First-principles data

transition-state theory on r2SCAN+rVV10 predicts that the reaction Si(SiH3)4(g) → Si(SiH3)3* + SiH3* (dissociative adsorption) at two bonded surface atoms (bare Ge and bare Ge) on Ge(110) surface with its remaining dangling bonds terminated by H (lateral cell area of 1.36 nm²) (remark: this method missed its lab check on barriers) has a log10 of the rate coefficient in s⁻¹ for crossing the barrier out of the adsorbed state at 300 °C of 4.6, a log10 of the rate coefficient in s⁻¹ for crossing the barrier out of the adsorbed state at 400 °C of 5.8 and a log10 of the rate coefficient in s⁻¹ for crossing the barrier out of the adsorbed state at 500 °C of 6.7.
transition-state theory on r2SCAN+rVV10 gives the etch step (*N)2(*NH)SiH + HF(g) + H2O(g) → (*N)(*NH)SiHF + *NH + H2O(g) (HF breaking the Si-N back bond (to *N), with H2O as the proton's relay) on β-Si3N4(0001) with 6.0 Si-H and 6.0 NH per nm² (1.50 nm² slab model) (remark: this method missed its lab check on barriers) a common logarithm of the rate coefficient in s⁻¹ for crossing the barrier from the adsorbed state at 25 °C of -3.9, a common logarithm of the rate coefficient in s⁻¹ for crossing the barrier from the adsorbed state at 250 °C of 3.1 and a common logarithm of the rate coefficient in s⁻¹ for crossing the barrier from the adsorbed state at 600 °C of 6.9.
transition-state theory on HSE06-D3(BJ)//r2SCAN+rVV10 with a ωB97M-V cluster correction predicts that the reaction O-H* + SnMe4 → O-SnMe3* + CH4 (first ligand exchange) on OH-terminated α-cristobalite SiO2(101) with 4.9 OH nm⁻² as single silanols (lateral cell size 1.63 nm²) (remark: r2SCAN+rVV10 missed its lab check on barriers) has a common logarithm of the rate coefficient in s⁻¹ for reaction from the adsorbed state at T = 100 °C of -4.7, a common logarithm of the rate coefficient in s⁻¹ for reaction from the adsorbed state at T = 200 °C of -1.2, a common logarithm of the rate coefficient in s⁻¹ for reaction from the adsorbed state at T = 300 °C of 1.0 and a common logarithm of the rate coefficient in s⁻¹ for reaction from the adsorbed state at T = 400 °C of 2.6.